Computed values

1. ScHfMn2Co4 in P4/mmm: phonons alone in PBEsol, with the spins held in order, at 300 K phonon contribution to the electrical resistivity at 300 K 12.89 μΩ cm, electronic mean free path ℓ (300 K, phonon scattering only) 26.7 nm